r2SCAN+rVV10 run on sulphur dioxide (SO2) (Aea2, no. 41) finished: D_calc = 2.09 g cm⁻³, energy above the lowest-energy combination of other phases = -32 meV per atom, crystal binding energy relative to isolated atoms = 3.99 eV atom⁻¹; vs expt.: SO2 (phase not stated): density = 1.928 g/cm³ (82 K)
r2SCAN+rVV10 run on Hg2Cd3Se5 (I-4m2) finished: D_calc = 6.57 g cm⁻³, energy above the lowest-energy combination of other phases = 12 meV per atom, crystal binding energy relative to isolated atoms = 2.42 eV atom⁻¹
r2SCAN meta-GGA run on Ni-Be compound NiBe2 (P4/mmm, no. 123) finished: D_calc = 5.03 g cm⁻³, crystal binding energy relative to isolated atoms = 4.39 eV atom⁻¹, DOS at the Fermi level = 0.238 per eV per atom
r2SCAN meta-GGA run on AuAlSi2 (C2/m) finished: D_calc = 6.21 g cm⁻³, energy above the lowest-energy combination of other phases = 52 meV per atom, DOS at the Fermi level = 0.14 per eV per atom
r2SCAN+U run on TiNb2O4 (Cm) finished: D_calc = 5.89 g cm⁻³, energy above the lowest-energy combination of other phases = 69 meV per atom, DOS at the Fermi level = 0.18 per eV per atom
r2SCAN meta-GGA run on Al2MgSiO6 (C2, no. 5) finished: D_calc = 3.48 g cm⁻³, energy above the lowest-energy combination of other phases = 18 meV per atom, crystal binding energy relative to isolated atoms = 6.23 eV atom⁻¹
r2SCAN+rVV10 run on PtInGaSe5 (P-1), no spin finished: D_calc = 6.90 g cm⁻³, crystal binding energy relative to isolated atoms = 3.66 eV atom⁻¹
r2SCAN+rVV10 run on CuSnO3 (R-3c) finished: D_calc = 6.77 g cm⁻³, energy above the lowest-energy combination of other phases = 176 meV per atom, crystal binding energy relative to isolated atoms = 4.55 eV atom⁻¹
r2SCAN+rVV10 run on YVS3 (yttrium vanadium sulfide) (C2/m, no. 12) finished: D_calc = 3.71 g cm⁻³, crystal binding energy relative to isolated atoms = 5.43 eV atom⁻¹
r2SCAN+rVV10 run on BiPd2ZrS6 (bismuth palladium zirconium sulfide) (Pm, no. 6) finished: D_calc = 5.40 g cm⁻³, energy above the lowest-energy combination of other phases = 62 meV per atom, crystal binding energy relative to isolated atoms = 4.38 eV atom⁻¹, DOS at the Fermi level = 0.04 per eV per atom
r2SCAN meta-GGA run on ordered Sn0.5Ge0.25Si0.25 (P2_1/m, no. 11) finished: D_calc = 4.90 g cm⁻³, energy above the lowest-energy combination of other phases = 35 meV per atom, crystal binding energy relative to isolated atoms = 3.73 eV atom⁻¹, DOS at the Fermi level = 0.00 per eV per atom
r2SCAN+U run on MgW9O24 (magnesium tungsten oxide) (R3, no. 146) finished: D_calc = 5.35 g cm⁻³, energy above the lowest-energy combination of other phases = 76 meV per atom
r2SCAN meta-GGA run on YNiRuIrPdZn (P3m1) finished: D_calc = 10.74 g cm⁻³, energy above the lowest-energy combination of other phases = 104 meV per atom, crystal binding energy relative to isolated atoms = 5.07 eV atom⁻¹, DOS at the Fermi level = 0.72 per eV per atom
r2SCAN+rVV10 run on LaGaBr6 (lanthanum gallium bromide) (P2/c, no. 13), spin polarization neglected finished: D_calc = 4.23 g cm⁻³, crystal binding energy relative to isolated atoms = 3.55 eV atom⁻¹
DFT (PBEsol) run on BaNiC2 (barium nickel carbide) (P4/mmm, no. 123) finished: D_calc = 4.45 g cm⁻³, energy above the lowest-energy combination of other phases = 134 meV per atom, DOS at the Fermi level = 0.14 per eV per atom
r2SCAN+U run on YCuMnO4 (yttrium copper manganese oxide) (P2/m, no. 10) finished: D_calc = 5.24 g cm⁻³, energy above the lowest-energy combination of other phases = 54 meV per atom
r2SCAN+U+rVV10 run on wurtzite CoO (P63mc) finished: D_calc = 5.26 g cm⁻³; vs expt.: CoO (cubic, Fm-3m): density = 6.43 g/cm³
r2SCAN meta-GGA run on BiInO3 (Pbam) finished: D_calc = 8.63 g cm⁻³, energy above the lowest-energy combination of other phases = 52 meV per atom, crystal binding energy relative to isolated atoms = 4.16 eV atom⁻¹
r2SCAN meta-GGA run on Sn2BaAsN (C222_1, no. 20) finished: D_calc = 5.43 g cm⁻³, energy above the lowest-energy combination of other phases = 195 meV per atom, crystal binding energy relative to isolated atoms = 3.61 eV atom⁻¹
r2SCAN+rVV10 run on Mg2CoSe3 (Pmn21) finished: D_calc = 4.65 g cm⁻³, energy above the lowest-energy combination of other phases = 23 meV per atom, crystal binding energy relative to isolated atoms = 3.85 eV atom⁻¹
r2SCAN meta-GGA run on YFeC (yttrium iron carbide) (Pnma, no. 62) finished: D_calc = 5.85 g cm⁻³, crystal binding energy relative to isolated atoms = 5.60 eV atom⁻¹, DOS at the Fermi level = 0.044 per eV per atom
r2SCAN meta-GGA run on Zr3PtB3 (Amm2) finished: D_calc = 8.80 g cm⁻³, crystal binding energy relative to isolated atoms = 6.84 eV atom⁻¹, DOS at the Fermi level = 0.437 per eV per atom
r2SCAN+rVV10 run on HgBH3Te (P3_1, no. 144) finished: D_calc = 5.47 g cm⁻³, energy above the lowest-energy combination of other phases = 99 meV per atom, crystal binding energy relative to isolated atoms = 2.74 eV atom⁻¹
r2SCAN+rVV10 run on rock-salt AlSb (Fm-3m), no spin finished: D_calc = 5.31 g cm⁻³, crystal binding energy relative to isolated atoms = 3.24 eV atom⁻¹, DOS at the Fermi level = 0.50 per eV per atom; vs expt.: AlSb (cubic, F-43m): density = 4.26 g/cm³ (298 K); AlSb (zincblende, F-43m): cohesive energy = 694 kJ/mol (298 K, atomization enthalpy from thermochemical data)